Simulation summary

At the r2SCAN level, ordered Mg$_{0.25}$Zn$_{0.75}$S$_{0.5}$Se$_{0.5}$ (space group R3m) shows a volume of 21.9 Å3/atom. At the EAM (force field) level, Ti$_{2}$Pt (space group I4/mmm) shows an elastic modulus C$_{44}$ of 83.27 GPa, a ν$_{H}$ of 0.408, a longitudinal sound velocity v$_{l}$ (polycrystalline) of 4.431 km s⁻¹, a transverse wave speed c$_{T}$ in a polycrystalline solid of 1.750 km s⁻¹ and a Θ$_{D}$ (elastic) of 229.9 K. According to PBEsol, ordered TaZr$_{0.5}$Ti$_{0.5}$N$_{2}$ (space group P3m1) has a ρ(300 K) of 46.1 micro-ohm cm. At the PET-MAD-S 1.6+D3(BJ) (machine-learned potential) level, ordered Cd$_{0.375}$Hg$_{0.25}$Zn$_{0.375}$S (space group P3m1) (-3% biaxial strain in the (0001) plane) shows a volume of 22.1 Å3/atom. At the r2SCAN level, Ag$_{3}$BiTe$_{4}$ (space group I4/mmm) (on the lattice of In3BiTe4) (remark: without LO-TO splitting) shows a highest optical phonon frequency at Γ of 83 1/cm. At the r2SCAN level, Cs3NaAu2AsP (space group Pm) shows a ⟨d⟩ from the Na site to its 15 NNs of 3.972 Å. According to r2SCAN, Sc2NiSb (space group Amm2) has an a-axis lattice constant of 3.962 Å, a cell parameter along the b axis of 3.888 Å, a c lattice constant of 10.43 Å, a calculated density of 5.588 g/cc and a mean nearest-neighbor separation of 2.663 Å. At the HSE06 level, Sc$_{9}$Hf$_{2}$Zr (space group Immm) (-0.75% uniaxial strain along [010]) shows a theoretical bandgap energy of 0.00 eV. At the GFN1-xTB (tight binding) level, B4N2AsP (space group Pm) (at 3 GPa) (remark: without LO-TO splitting) shows a highest optical phonon frequency at Γ of 985 1/cm. According to PBEsol, MgSc2In (space group P4/mmm) has a mean density of states in a window of roughly ±0.2 eV centred on E$_{F}$ of 0.890 states/eV per atom, an average v$_{F}$ of 2.639 10⁵ m/s, an isotropic shear modulus μ (Hill approximation) of 38.59 GPa, a VRH-averaged elastic modulus E of 96.31 GPa, an elastic modulus C$_{11}$ of 113.5 GPa and an elastic modulus C$_{12}$ of 19.63 GPa. At the HSE12 level, GaAl5N5P (space group P3m1) (+2% biaxial strain in the (0001) plane) shows a mean density of states in a window of roughly ±0.4 eV centred on E$_{F}$ of 0.015 states/eV per atom. According to r2SCAN, ZrPdIn$_{5}$ (space group P4/mmm) has a ρ(300 K) of 38.8 micro-ohm cm.